Computed values

amorphous SiO$_2$ (OH/Si = 1/6, modeled as Si$_{36}$O$_{75}$H$_6$), one N2 molecule, at one cell's lowest site, centred 3.23 Å from the nearest atom of the undisturbed glass, closest contact N to O 3.16 Å, at rest by r2SCAN+rVV10 (remark: the glass is a bond-switching model) => Bader charge of the molecule -0.01 e, bond length in the molecule 1.112 Å, largest displacement of an atom of the glass 0.05 Å, strain energy of the glass 0.00 eV
amorphous hydrogenated carbon (a-C:H) containing 36 at.% hydrogen (C$_{96}$H$_{54}$ model), one Cl2 molecule, at one cell's lowest site, centred 1.14 Å from the nearest atom of the undisturbed glass, closest contact Cl to H 2.44 Å, at rest by r2SCAN+rVV10 (remark: the glass is a bond-switching model; for the intact gas, which may also react with the glass) => Bader charge of the molecule -0.24 e, bond length in the molecule 2.042 Å, largest displacement of an atom of the glass 1.86 Å, strain energy of the glass 1.14 eV
methylated silica glass (SiCOH) with three Si atoms per methyl group (simulation cell Si$_{30}$C$_{10}$O$_{55}$H$_{30}$), one Cl2 molecule, at one cell's bottleneck, centred 1.52 Å from the nearest atom of the undisturbed glass, closest contact Cl to H 2.46 Å, at the transition state by r2SCAN+rVV10 (remark: the glass is a bond-switching model; a lower path may be missing) => Bader charge of the molecule 0.01 e, bond length in the molecule 1.977 Å, largest displacement of an atom of the glass 2.41 Å, strain energy of the glass 0.64 eV
a-Si$_4$O$_5$N$_2$, one H2O molecule, at one cell's lowest site, centred 2.66 Å from the nearest atom of the undisturbed glass, closest contact H to O 2.11 Å, at rest by r2SCAN+rVV10 (remark: a learned potential made the glass; for the intact gas, which may also react with the glass) => Bader charge of the molecule 0.02 e, longest bond length in the molecule 0.971 Å, largest displacement of an atom of the glass 0.10 Å, strain energy of the glass 0.16 eV
CH$_2$-bridged OSG (SiCOH) with CH$_2$ at 25% of the bridging sites (modeled as Si$_{32}$C$_{16}$O$_{48}$H$_{32}$), one N2 molecule, at one cell's bottleneck, in a ring of 9 Si, 3 C and 6 O atoms, centred 0.67 Å from the nearest atom of the undisturbed glass, closest contact N to H 2.25 Å, at the transition state by r2SCAN+rVV10 (remark: the glass is a bond-switching model) => Bader charge of the molecule -0.04 e, bond length in the molecule 1.112 Å, largest displacement of an atom of the glass 2.06 Å, strain energy of the glass 0.66 eV
amorphous phosphosilicate with a 1:8 phosphorus-to-silicon atom ratio (represented by Si$_{32}$P$_4$O$_{74}$), one CH4 molecule, at one cell's lowest site, centred 3.19 Å from the nearest atom of the undisturbed glass, closest contact H to O 2.63 Å, at rest by r2SCAN+rVV10 (remark: the glass is a bond-switching model) => Bader charge of the molecule 0.01 e, longest bond length in the molecule 1.093 Å, largest displacement of an atom of the glass 0.03 Å, strain energy of the glass 0.00 eV
amorphous SiO2 of low density, one HF molecule, at one cell's lowest site, centred 2.7 Å from the nearest atom of the undisturbed glass, closest contact H to O 1.76 Å, at rest by r2SCAN+rVV10 (remark: the glass is a bond-switching model) => Bader charge of the molecule -0.04 e, bond length in the molecule 0.947 Å, largest displacement of an atom of the glass 0.05 Å, strain energy of the glass 0.05 eV
amorphous hydrogenated silicon carbonitride (a-SiCN:H) containing 39 at.% hydrogen (Si$_{36}$N$_{22}$C$_{28}$H$_{54}$ model), one N2 molecule, at one cell's lowest site, centred 3 Å from the nearest atom of the undisturbed glass, closest contact N to H 2.77 Å, at rest by r2SCAN+rVV10 (remark: the glass is a bond-switching model) => Bader charge of the molecule -0.02 e, bond length in the molecule 1.112 Å, largest displacement of an atom of the glass 0.11 Å, strain energy of the glass 0.00 eV
amorphous SiOCN with 11% H (modelled as Si40O40N18C10H14), one H2O molecule, at one cell's lowest site, centred 1.89 Å from the nearest atom of the undisturbed glass, closest contact O to H 1.82 Å, at rest by r2SCAN+rVV10 (remark: the glass is a bond-switching model; for the intact gas, which may also react with the glass) => Bader charge of the molecule 0.00 e, longest bond length in the molecule 0.976 Å, largest displacement of an atom of the glass 0.51 Å, strain energy of the glass 0.05 eV
OSG (SiCOH) with two methyl groups per three Si atoms (modeled as Si$_{27}$C$_{18}$O$_{45}$H$_{54}$), one triplet O2 molecule, at one cell's bottleneck, centred 1.75 Å from the nearest atom of the undisturbed glass, closest contact O to H 2.57 Å, at the transition state by r2SCAN+rVV10 (remark: the glass is a bond-switching model; the search can miss sites where the gas takes an electron or reacts; what the saddle joins is unconfirmed; the top is approximate, as no saddle converged) => Bader charge of the molecule -0.02 e, share of the free molecule's spin that stays on it 0.99, bond length in the molecule 1.224 Å, largest displacement of an atom of the glass 1.12 Å, strain energy of the glass 0.09 eV
amorphous Si$_{40}$C$_{44}$H$_{60}$ (SiC:H, [H] = 42 at.%), one H2 molecule, at one cell's lowest site, centred 2.37 Å from the nearest atom of the undisturbed glass, closest contact H to H 2.11 Å, at rest by r2SCAN+rVV10 (remark: the glass is a bond-switching model) => Bader charge of the molecule -0.01 e, bond length in the molecule 0.748 Å, largest displacement of an atom of the glass 0.06 Å, strain energy of the glass 0.00 eV
a-Ta$_2$O$_5$, one H2O molecule, at one cell's bottleneck, in a ring of 5 Ta and 5 O atoms, centred 1.7 Å from the nearest atom of the undisturbed glass, closest contact H to O 1.77 Å, at the transition state by r2SCAN+rVV10 (remark: a learned potential made the glass; for the intact gas, which may also react with the glass; a lower path may be missing) => Bader charge of the molecule 0.02 e, longest bond length in the molecule 0.983 Å, largest displacement of an atom of the glass 0.71 Å, strain energy of the glass 1.41 eV
Si$_{22}$C$_{22}$O$_{33}$H$_{66}$ model of organosilicate glass (SiCOH) with a methyl-to-silicon ratio of 1, one CO molecule, at one cell's lowest site, centred 2.43 Å from the nearest atom of the undisturbed glass, closest contact O to H 2.67 Å, at rest by r2SCAN+rVV10 (remark: the glass is a bond-switching model) => Bader charge of the molecule -0.01 e, bond length in the molecule 1.135 Å, largest displacement of an atom of the glass 0.35 Å, strain energy of the glass 0.03 eV
amorphous hydrogenated silicon carbonitride (a-SiCN:H) containing 21 at.% hydrogen (Si$_{46}$N$_{32}$C$_{26}$H$_{28}$ model), one CO2 molecule, at one cell's bottleneck, centred 1.41 Å from the nearest atom of the undisturbed glass, closest contact C to H 1.91 Å, at the transition state by r2SCAN+rVV10 (remark: the glass is a bond-switching model; for the intact gas, which may also react with the glass; the gas reacts beyond the saddle) => Bader charge of the molecule -0.13 e, longest bond length in the molecule 1.172 Å, largest displacement of an atom of the glass 1.15 Å, strain energy of the glass 1.01 eV
amorphous silicon oxycarbide with 9% C and no H (modelled as Si42C10O64), one CO2 molecule, at one cell's lowest site, centred 2.91 Å from the nearest atom of the undisturbed glass, closest contact C to O 2.93 Å, at rest by r2SCAN+rVV10 (remark: the glass is a bond-switching model; for the intact gas, which may also react with the glass) => Bader charge of the molecule -0.02 e, longest bond length in the molecule 1.172 Å, largest displacement of an atom of the glass 0.02 Å, strain energy of the glass 0.01 eV
amorphous SiBCN network in which 8% of the atoms are hydrogen (simulation cell Si$_{28}$B$_{24}$N$_{54}$C$_8$H$_{10}$), one NH3 molecule, at one cell's lowest site, centred 1.95 Å from the nearest atom of the undisturbed glass, closest contact N to B 1.61 Å, at rest by r2SCAN+rVV10 (remark: the glass is a bond-switching model; for the intact gas, which may also react with the glass) => Bader charge of the molecule 0.00 e, longest bond length in the molecule 1.033 Å, largest displacement of an atom of the glass 0.53 Å, strain energy of the glass 1.18 eV